r²SCAN run on tetragonal lead titanate, P at the O position, 2c site, 2-fold coordinated by titanium, average site–Ti distance 1.97 Å finished: distance from the P atom to its nearest neighbour, O (charge +7) = 1.62 Å, displacement of the P atom from the lattice site (charge +7) = 1.98 Å, distance from the P atom to its nearest neighbour, O (charge +6) = 1.65 Å, displacement of the P atom from the lattice site (charge +6) = 1.96 Å, distance from the P atom to its nearest neighbour, O (charge +5) = 1.70 Å, displacement of the P atom from the lattice site (charge +5) = 1.97 Å
HSE06 run on rutile tin dioxide, P at the O position (remark: this charge state isn't settled) finished: distance from the P atom to its nearest neighbour, O (charge +7) = 1.53 Å, displacement of the P atom from the lattice site (charge +7) = 1.81 Å
DD-RSH-CAM run on YAG (YAG), P at the Y position finished: distance from the P atom to its nearest neighbour, O (charge -2) = 1.77 Å, displacement of the P atom from the lattice site (charge -2) = 1.03 Å
HSE06 run on cubic strontium titanate, P at the O position (remark: this charge state isn't settled) finished: distance from the P atom to its nearest neighbour, O (charge +7) = 1.53 Å, displacement of the P atom from the lattice site (charge +7) = 1.06 Å